{"compound": "NiSi2", "space_group": "Fm-3m, No. 225", "system": "vacancy-mediated migration of Rh, on the Si sublattice, in a pair with one Si vacancy", "method": "optB86b-vdW on r²SCAN geometries", "remark": "not checked against measurements; a lower, disordered structure isn't counted; an upper bound; activation energies built on it missed their lab check", "migration barrier in all three dimensions [eV]": 1.40, "energy of the highest solute–vacancy exchange transition state above the lowest-energy solute–vacancy pair [eV]": 0.39}
{"compound": "bixbyite Y2O3", "system": "Zn on the Y site paired with an Y vacancy, in the most stable geometry along its diffusion pathway", "method": "r2SCAN", "remark": "the pair may not be bound; a rival form or path lies close; an unsure charge correction; not checked against measurements", "defect relaxation volume in charge state -4 at E_F = E_VBM [Å3]": 12.6, "ΔV_rel (q = -4, E_F = E_C) [Å3]": -4.8}
{"compound": "fluorinated β-Ga2O3(010), with 11.6 F per nm²", "system": "reaction Ga* + 3 F* + 2 THF(g) → Ga vacancy + GaF3(THF)2(g) at a top Ga atom (originally bonded to 3 F and 2 O), 1.37 nm² cell", "method": "HSE06-D3(BJ)//r²SCAN+rVV10", "remark": "not checked against measurements; the surface is metastable, as it has a lower form", "overall reaction energy per atom removed [eV]": 2.29}
{"compound": "amorphous In-Ga oxide (In:Ga = 1:2)", "system": "Ga atom (bonded to 6 O at 1.95 to 2.22 Å), defect-free, quenched sample 7", "method": "HSE06 on r²SCAN geometries", "remark": "such values missed their lab check; a learned potential made the glass", "⁷¹Ga QCC (C_Q) [MHz]": 11.8}
{"compound": "amorphous HfSiO4", "system": "reaction Hf-O + HBr → Hf-Br + H-O of one molecule with one Hf-O bond, at one 2.11 Å bond picked as typical, with the attacked Hf bonded to 6 O, and the leaving O to 1 Si and 2 Hf at angles of 92° and 135° to the bond", "method": "PBE0-D3(BJ) on r²SCAN+rVV10 geometries", "remark": "a learned potential made the glass", "theoretical HOMO–LUMO gap at Γ of the initial molecule-free cell [eV]": 6.57, "theoretical cell bandgap at the Γ point with the molecule adjacent, prior to reaction [eV]": 5.86}
{"compound": "a-InGaZnO (In:Ga:Zn = 2:1:2)", "system": "O atom (bonded to 2 In, 1 Ga and 1 Zn; 2.84 Å from the defect) at an O vacancy with one H 3.5 Å away (charge -1; as H on metal; the missing O was bonded to 2 In and 1 Zn; the metals nearest to the vacant site are In at 1.6 Å, Zn at 1.7 Å, Zn at 1.8 Å, In at 3.6 Å and Zn at 4.0 Å)", "method": "r2SCAN", "remark": "such values missed their lab check; a learned potential made the glass; metals trap two of the electrons, and in HSE06 such forms are almost never as stable as charge +1; the sign means little, as η is near 1", "C_Q(¹⁷O) [MHz]": -2.04, "asymmetry η_Q of the quadrupole coupling tensor": 1}
{"compound": "initially bare 4H-SiC(11-20), after adsorbing 14.9 HF per nm²", "system": "1.07 nm² cell", "method": "r²SCAN+rVV10", "remark": "a rebuilt layer, which a real surface needn't reach", "Bader charge before modification (mean), lifted surface C bonded to 2 added H [e]": -2.78, "mean net Bader charge after modification, lifted surface C atoms bonded to 2 added H atoms [e]": -1.56}
{"compound": "CH3CH2OH* → CH3CH2O* + H* step on the (0001) facet of Ru precovered with 1.3 DMPD per nm²", "system": "1.59 nm² cell, dmpd: 2,4-dimethylpentadienyl", "method": "RPBE//rev-vdW-DF2", "activation barrier for the back reaction starting from separately adsorbed products [eV]": 1.10}